First-principles data

## Li5VB4 [R-3m, rhombohedral]
r2SCAN results
net moment: 0.0 μB per atom

## RbTl2BSe3 [P-1, triclinic]
r²SCAN+rVV10 results
net moment: 0.0 μB per atom